{"formula": "In4AlAsN2Sb2", "sg": "Cm", "xc": "LDA", "remark": "doubtful: it includes the strain energy of another functional's geometry", "energy of mixing from In4AlAs3Sb2 and In4AlN3Sb2 in the Cm structure [meV/atom]": 61.63}
{"formula": "Sr2CoRuFe2Si4", "sg": "No. 21", "xc": "HSE06", "calculated band gap [eV]": 0.00}
{"formula": "VNbP2", "sg": "No. 164", "xc": "HSE06", "remark": "without LO-TO splitting", "top optical phonon [cm-1]": 421}
{"formula": "KCaAs", "sg": "No. 129", "xc": "DD-RSH-CAM", "calculated band gap [eV]": 2.32}
{"formula": "PdNiCl6", "sg": "No. 148", "xc": "PBEsol", "remark": "not the ground state", "elastic constant C44 [GPa]": 34.12, "largest spin moment on one atom [μB]": 1.180, "Poisson's ratio (Hill average)": 0.247, "longitudinal speed of sound in a polycrystal [km/s]": 4.316, "transverse speed of sound in a polycrystal [km/s]": 2.501, "elastic Debye temperature [K]": 306.4}
{"formula": "orthorhombic Cu2GeSe3", "case": "biaxially strained by -0.5% in the (010) plane", "xc": "WC", "density of states within about 0.2 eV of the Fermi level [states/eV per atom]": 0.149}
{"formula": "Ta2Nb3W", "sg": "Cm", "xc": "PET-MAD-S 1.6 (machine-learned potential)", "volume [Å³/atom]": 17.8}
{"formula": "HfSiO4", "sg": "No. 119", "xc": "HSE06", "calculated band gap [eV]": 6.35, "experiment": "HfSiO4 (amorphous): band gap 6.0 eV"}
{"formula": "Y3Fe2Mg", "sg": "No. 123", "xc": "HSE06", "remark": "doubtful: it relaxed to a cell whose proportions differ from the given one's by over 8%; without LO-TO splitting", "top optical phonon [cm-1]": 219}
{"formula": "Ba5In", "sg": "No. 123", "case": "+2.4% biaxial (100) strain at constant perpendicular cell length", "xc": "HSE12", "calculated band gap [eV]": 0.00}
{"formula": "NaScSTe", "sg": "No. 9", "xc": "r2SCAN", "energy of formation [eV/atom]": -1.61}
{"formula": "SiGe4C", "sg": "P3m1", "case": "+0.75% uniaxial strain along [1-100]", "xc": "PBEsol", "density of states within about 0.2 eV of the Fermi level [states/eV per atom]": 0.096, "energy relative to the unstrained cell [meV/atom]": 0.411, "uniaxial stress, positive in tension [GPa]": 0.960}